Simulation summary

Al₇MgBa₂ (space group P4̄m2, tetragonal), V_Ba⁰ defect, 30-atom simulation cell; HSEsol+SOC; D(E) averaged from about 0.4 eV below to about 0.4 eV above E_F 0.290 states/eV per atom
diplatinum silicide (space group I4/mmm, tetragonal), Ag_Si defect, 1 in every 8 substituted; PBEsol; D(E) averaged from about 0.4 eV below to about 0.4 eV above E_F 0.276 states/eV per atom
TaZr₃Se₈, two-dimensional crystal; r²SCAN+D3(BJ); D(E) averaged from about 0.4 eV below to about 0.4 eV above E_F 0.328 states/eV per atom
InPd₆Cr (space group Pmmm, orthorhombic), Mg_In defect, 1 in every 4 substituted; r²SCAN; D(E) averaged from about 0.4 eV below to about 0.4 eV above E_F 0.863 states/eV per atom; net spin magnetisation per cell 0.000 μB; largest single-site spin moment (m_max) 3.385 μB
Al₅NiCo₂ (space group R3̄m, rhombohedral); MS1; D(E) averaged from about 0.4 eV below to about 0.4 eV above E_F 0.493 states/eV per atom; spin polarization around the Fermi energy -31.32 %; largest single-site spin moment (m_max) 1.685 μB
CsCl-type RuV, Sc_V defect, 1 in every 16 substituted; r²SCAN; D(E) averaged from about 0.4 eV below to about 0.4 eV above E_F 1.403 states/eV per atom
Ba3Ru2ZnO9 (space group P-3m1), Re substituting for Ru, 1 in 4; r²SCAN; D(E) averaged from about 0.4 eV below to about 0.4 eV above E_F 0.490 states/eV per atom
AlTi₂ (space group Pnma, orthorhombic); r²SCAN+D3(BJ); D(E) averaged from about 0.4 eV below to about 0.4 eV above E_F 0.869 states/eV per atom
Heusler GaPd₂Sc, Pb_Ga defect, 12.5% Pb doping; r²SCAN; D(E) averaged from about 0.4 eV below to about 0.4 eV above E_F 0.470 states/eV per atom
Pd₆TaCa (space group P4/mmm, tetragonal), Cu_Pd defect (next to 4 Ca and 8 Pd), 1 in every 24 substituted; PBEsol (remark: doubtful); D(E) averaged from about 0.4 eV below to about 0.4 eV above E_F 0.228 states/eV per atom
Ca2Pd6As3 (space group P31m), neutral As-on-Pd antisite (10-fold site), 33-atom cell; HSE06; D(E) averaged from about 0.4 eV below to about 0.4 eV above E_F 0.249 states/eV per atom
Ti₄Mg₂CN (space group P3̄m1, trigonal), B_C defect, 1 in every 4 substituted; OFR2; D(E) averaged from about 0.4 eV below to about 0.4 eV above E_F 0.716 states/eV per atom
Al₂CuPt₂Ru (space group P4̄m2, tetragonal), Cuᵢ⁰ defect, 24-atom simulation cell; r²SCAN+SOC; D(E) averaged from about 0.4 eV below to about 0.4 eV above E_F 0.613 states/eV per atom
W₃P (space group C2, monoclinic), As_P defect, 1 in every 8 substituted; r²SCAN; D(E) averaged from about 0.4 eV below to about 0.4 eV above E_F 0.578 states/eV per atom
BiNiZr (space group F4̄3m, cubic), Pt_Ni defect, 1 in every 8 substituted; WC; D(E) averaged from about 0.4 eV below to about 0.4 eV above E_F 0.710 states/eV per atom
Cu₂Pd₅Hf (space group C2/m, monoclinic), V_Pd⁰ defect (next to 4 Hf and 8 Pd), 32-atom simulation cell; r²SCAN; D(E) averaged from about 0.4 eV below to about 0.4 eV above E_F 0.288 states/eV per atom
Ti2Ni3Si4 (space group Cmce); PBEsol; D(E) averaged from about 0.4 eV below to about 0.4 eV above E_F 0.471 states/eV per atom; isotropic shear modulus μ (Hill approximation) 82.31 GPa; Young's modulus (Voigt–Reuss–Hill average) 216.0 GPa; ν (Hill average) 0.312; longitudinal sound velocity v_l (polycrystalline) 7.239 km s⁻¹; v_t (polycrystal) 3.784 km s⁻¹
CuAgCo₆ (space group C2/m, monoclinic); PBEsol; D(E) averaged from about 0.4 eV below to about 0.4 eV above E_F 1.181 states/eV per atom; spin polarization around the Fermi energy -72.56 %; largest single-site spin moment (m_max) 1.721 μB
Zn₂Ag₅Mg₅ (space group C2/m, monoclinic), V_Ag⁰ defect (13-fold site), 36-atom simulation cell; r²SCAN; D(E) averaged from about 0.4 eV below to about 0.4 eV above E_F 0.290 states/eV per atom
InZr₄C₂Se (space group P6̄m2, hexagonal), In_Se⁰ defect, 32-atom simulation cell; TM; D(E) averaged from about 0.4 eV below to about 0.4 eV above E_F 0.298 states/eV per atom
Ga₂NiRh₃ (space group P4/mmm, tetragonal), Pb_Ga defect, 1 in every 8 substituted; HSE12 (remark: doubtful: the cell isn't fully relaxed); D(E) averaged from about 0.4 eV below to about 0.4 eV above E_F 0.218 states/eV per atom; spin polarization around the Fermi energy -35.25 %; net spin magnetisation per cell 6.858 μB; largest single-site spin moment (m_max) 1.474 μB
Nb2Mn3Pt (space group P63/mmc), Ni substituting for Pt, 1 in 6; HSE06; D(E) averaged from about 0.4 eV below to about 0.4 eV above E_F 0.572 states/eV per atom
In₄Ca₉N (space group P1̄, triclinic), V_Ca⁰ defect (11-fold site), 28-atom simulation cell; PBEsol; D(E) averaged from about 0.4 eV below to about 0.4 eV above E_F 0.640 states/eV per atom
CoRh₅Mg₂B₂ (space group P4/mbm, tetragonal), Cu_Mg defect, 1 in every 8 substituted; HSE06; D(E) averaged from about 0.4 eV below to about 0.4 eV above E_F 0.242 states/eV per atom; spin polarization around the Fermi energy 4.11 %; net spin magnetisation per cell 11.08 μB; largest single-site spin moment (m_max) 2.484 μB